1. FeCo3Si2 (C2/m), at 5 GPa: GGA-PBEsol density of states N(E) averaged over approximately EF ± 0.2 eV 0.839 states/eV per atom, spin polarization near the Fermi level -38.40 %, highest spin moment of any atom 2.310 μB
2. La4GeAsSe2 (Cmmm): r²SCAN average volume per atom 29.4 A^3/atom
3. Ti6Sb2O (C2/m): HISS calculated bandgap energy 0.00 eV
4. Mo5Ru3Ni2 (Cm), at 2.5 GPa: GGA-PBEsol density of states N(E) averaged over approximately EF ± 0.2 eV 0.941 states/eV per atom
5. PtAg3 (P63/mmc), started as P63/mmc: HSE calculated bandgap energy 0.00 eV
6. bcc iron (Im-3m): TPSS net magnetization 2.23 μB per atom [observed: saturation moment per atom = 2.217 μB]
7. GaAl4SbAs4 (Imm2): PET-OMAD-S (machine-learned potential) GH 34.70 GPa, polycrystalline Young's modulus (Hill) 87.87 GPa, VRH Poisson's ratio 0.266, theoretical Vickers hardness (Hv, empirical model) 5.240 GPa, longitudinal wave speed cL in a polycrystal 5.120 km s⁻¹, transverse wave speed cT in a polycrystalline solid 2.890 km s⁻¹
8. MgZrFeGe2 (C2/m): rev-vdW-DF2 density of states N(E) averaged over approximately EF ± 0.2 eV 0.682 states/eV per atom